Calculated properties

crystal, system, theory, remark, thermochemical threshold energy at 0 K [eV]
gas-phase dissociative ionization e⁻ + AlMe2(NSi2H6) → AlMe(NSi2H6) + CH3⁺ + 2 e⁻, -, PBE0-D3(BJ)//ωB97X-D3(BJ), not checked against measurements, 13.41
gas-phase ion-pair formation e⁻ + SiEt3Cl → SiEt2Cl⁻ + C2H5⁺ + e⁻, -, ωB97M-V//ωB97X-D3(BJ), not checked against measurements, 10.17
the gas-phase dissociative electron attachment e⁻ + MoO2Br → MoO2 + Br⁻, -, r2SCAN-D4//ωB97X-D3(BJ), not checked against measurements, 0.71
"e + SnCl → Sn+ + Cl- + e (ion-pair production, gas phase)", -, r2SCAN-D4//ωB97X-D3(BJ), not checked against measurements, 7.64
the gas-phase dissociative ionization e⁻ + ZrF(NH2) → Zr(NH2)⁺ + F + 2 e⁻, -, PBE0-D3(BJ)//ωB97X-D3(BJ), not checked against measurements; a ground state's spin is unsure, 12.61
the gas-phase dissociative electron attachment e⁻ + Mo(NtBu)Cl2 → MoCl2 + NtBu⁻, -, r2SCAN-D4//ωB97X-D3(BJ), not checked against measurements, 4.57
gas-phase dissociative electron attachment e⁻ + InMe2(StBu) → InMe2 + StBu⁻, -, B2GP-PLYP-D3(BJ)//ωB97X-D3(BJ), not checked against measurements, 1.25
gas-phase dissociative ionization e⁻ + InMeF(dmp) → InF(dmp)⁺ + CH3 + 2 e⁻, dmp: 3-dimethylaminopropyl, r2SCAN-D4//ωB97X-D3(BJ), not checked against measurements, 8.50
"O⁻ formation from gaseous VO₂(OH) by electron-induced ion-pair dissociation, leaving VO(OH)⁺", -, ωB97M-V//ωB97X-D3(BJ), "not checked against measurements; unsure, as CCSD(T) disagrees", 11.95
gas-phase dissociative electron attachment e⁻ + Mo(O)EtCl → Mo(O)Et⁻ + Cl, -, CCSD(T)//ωB97X-D3(BJ), not checked against measurements; some of this molecule's thresholds have a large triples correction; a ground state's spin is unsure, 3.63
"dissociative (e,2e) reaction of gas-phase CoOF leading to neutral CoF and the O⁺ ion", -, r2SCAN-D4//ωB97X-D3(BJ), not checked against measurements; a ground state's spin is unsure, 18.70
gas-phase electron-impact dissociative ionization e + Si₂H₅Cl → SiH₂Cl⁺ + SiH₃ + 2e, parent molecule: chlorodisilane, PBE0-D3(BJ)//ωB97X-D3(BJ), not checked against measurements, 11.12
gas-phase ion-pair formation e⁻ + Si(NMe2)(OH) → Si(NMe2)⁺ + OH⁻ + e⁻, -, CCSD(T)//ωB97X-D3(BJ), not checked against measurements, 9.76
dissociative electron attachment to gas-phase InH₃(CO) producing InH₃⁻ and CO, -, B2GP-PLYP-D3(BJ)//ωB97X-D3(BJ), not checked against measurements, -0.22
"F⁻ formation from gaseous MoF(NH₂) by electron-induced ion-pair dissociation, leaving Mo(NH₂)⁺", -, B2GP-PLYP-D3(BJ)//ωB97X-D3(BJ), not checked against measurements, 8.99
the gas-phase dissociative electron attachment e⁻ + SnH(NH2) → SnH + NH2⁻, -, B2GP-PLYP-D3(BJ)//ωB97X-D3(BJ), not checked against measurements, 2.54
gas-phase dissociative electron attachment e⁻ + TaMe2 → TaMe + CH3⁻, -, CCSD(T)//ωB97X-D3(BJ), not checked against measurements; spin-contaminated, 2.91
the gas-phase dissociative electron attachment e⁻ + CuS → Cu⁻ + S, -, CCSD(T)//ωB97X-D3(BJ), not checked against measurements, 1.64
the gas-phase dissociative ionization e⁻ + WOF4(AsH3) → WOF3(AsH3)⁺ + F + 2 e⁻, -, B2GP-PLYP-D3(BJ)//ωB97X-D3(BJ), not checked against measurements, 12.55
gas-phase dissociative electron attachment e⁻ + ZnH(OtBu) → ZnH + OtBu⁻, -, PBE0-D3(BJ)//ωB97X-D3(BJ), not checked against measurements, 1.96
gas-phase dissociative ionization e⁻ + GeHMeCl2 → GeHCl2 + CH3⁺ + 2 e⁻, -, ωB97M-V//ωB97X-D3(BJ), not checked against measurements, 13.10
gas-phase dissociative electron attachment e⁻ + SnCl2(OMe2) → SnCl(OMe2) + Cl⁻, -, ωB97M-V//ωB97X-D3(BJ), not checked against measurements, 0.54
gas-phase dissociative ionization e⁻ + TeMe(CF3) → Te(CF3) + CH3⁺ + 2 e⁻, -, B2GP-PLYP-D3(BJ)//ωB97X-D3(BJ), not checked against measurements, 12.05
"Cl⁻ formation from gaseous GaClBr by electron-induced ion-pair dissociation, leaving GaBr⁺", -, PBE0-D3(BJ)//ωB97X-D3(BJ), not checked against measurements, 8.16